Si, pair made of a substitutional Sn impurity and interstitial Li, charge +1, atom: Si with 3 Si at 2.33 to 2.37 Å, 1 Li at 2.47 Å and 1 Sn at 2.58 Å, 2.5 Å from the defect
functional: HSE06 ΔSCF on r²SCAN geometries
remark: such values missed their lab check; one k-point can split like atoms by about 0.3 eV; the frozen core may make Si's shifts 10 to 20% too large
Si 2p core-level shift relative to the perfect crystal: 0.35 eV

antipolar orthorhombic (Pbca) ZrO2 with Al on 12.5% of the cation sites and Ta on 12.5% of the cation sites, stress-free, one quasi-random Zr24Al4Ta4O64 cell
functional: r²SCAN+rVV10
remark: not checked against measurements
relative energy (polar Pca2_1 phase = 0): 25.4 meV per formula unit

gaseous W(CH2SiH2CH2SiH2Cl)Cl4
functional: ωB97M-V//ωB97X-D3(BJ)
ground-state spin multiplicity: 2

reaction CH3NC* + O* → CH2NC* + OH* on the Mo(110) surface
functional: r²SCAN+rVV10//rev-vdW-DF2
remark: not checked against measurements
ΔE_rxn (species adsorbed separately): 1.14 eV

a 6-atom Ta cluster on bare α-Al2O3(0001), lowest form found, unreacted with the surface
functional: r²SCAN+rVV10
remark: this method missed its lab check; the flat form isn't level
energy released per atom when isolated adatoms aggregate into the cluster (positive if exothermic): 2.23 eV
adatom detachment energy (one atom, final state an isolated adatom): 3.04 eV
formation energy per metal atom (reference: bulk metal): 2.27 eV
average binding energy per atom of the supported cluster, free-atom reference (positive = bound): 6.03 eV
splitting energy into 4-atom + 2-atom adsorbed clusters: 3.96 eV
splitting energy into 3-atom + 3-atom adsorbed clusters: 3.91 eV

wurtzite-structure ZnO with 8.33% cation-site occupancy by yttrium and 4.17% charge-compensating metal-site vacancies, σ = 0, monodomain, single SQS configuration, Zn42Y4O48
functional: DFT-PBEsol
remark: the same calculation in r2SCAN+rVV10 missed its lab check; uncertain, as one strain is very soft; functionals disagree widely
piezo coefficient d33: 13.5 pm/V

gas-phase ion-pair formation e⁻ + SiMe(OSiH3) → Si(OSiH3)⁺ + CH3⁻ + e⁻
functional: r²SCAN-D4//ωB97X-D3(BJ)
remark: not checked against measurements
thermochemical reaction threshold ΔE(0 K): 9.48 eV

Al-doped 180° (010) domain wall (Al on the Hf site) in the polar orthorhombic Pca2_1 phase of HfO2, with the tetragonal pattern reversed and the polar layers in register, which is locally Pbca, charge -1, defect at (0, 0, 0) of the non-polar parent's cell, one defect per 53 Å² of wall, wall moving with oxygen staying in its cation tetrahedron
functional: r²SCAN+rVV10
remark: not checked against measurements
barrier to domain-wall motion in the defect-free reference, same wall area: 2.124 eV

gas-phase negative ion formation via e⁻ + RuF3Cl → RuF2Cl⁻ + F
functional: CCSD(T)//ωB97X-D3(BJ)
remark: not checked against measurements; a large triples correction; a ground state's spin is unsure
thermochemical reaction threshold ΔE(0 K): -0.09 eV

low quartz (O2Si), P at the O position, spin-polarized, total moment 0 μB at charge state +3 and 1 μB at charge state +2
functional: HISS
remark: it has rearranged away from the named sites; one charge is never the lowest (negative U); a lower electronic state was found; an unsure charge correction; such values missed their lab check
structural relaxation energy of the q = +3 state from the atomic positions of the q = +2 state: 2.11 eV
structural relaxation energy of the q = +2 state from the atomic positions of the q = +3 state: 2.87 eV

the reactant complex of the gas-phase protolysis Nb(CH3)3Cl2 + HCl → Nb(CH3)2Cl3 + CH4, singlet
functional: PW6B95-D3(BJ)//ωB97X-D3(BJ)
remark: not checked against measurements
enthalpy change from the free reactants at 298 K: -12.5 kJ/mol

β1-AlCu3 (space group Fm-3m)
functional: DFT-r2SCAN
remark: the lattice has imaginary phonons at 295 K in one or more functionals
a: 5.781 Å
expt.: a = 5.84 Å (DO_3)